Calculated properties

Within optB88-vdW, trigonal AlGaInP₃ (space group P3m1, #156) (initial space group P3m1, form 1) (remark: doubtful: it includes the strain energy of another functional's geometry) is found to have a formation enthalpy of -0.43 eV atom⁻¹. alpha-quartz-type CO₂ was studied in MACE-MPA-0 (machine-learned potential), where its formation enthalpy equals -0.91 eV atom⁻¹.